rev-vdW-DF2 gives ordered Sn₀.₇₅Ge₀.₂₅O in C2/m, #12 (ε_[001] = -1.5%, uniaxial) a lattice constant a of 5.402 Å, a lattice constant b of 5.389 Å, a lattice constant c of 18.66 Å, a density of 6.023 g/cm³, a mean distance to the nearest neighbour of 2.136 Å and a shortest distance from Ge to its first shell of neighbours of 1.975 Å.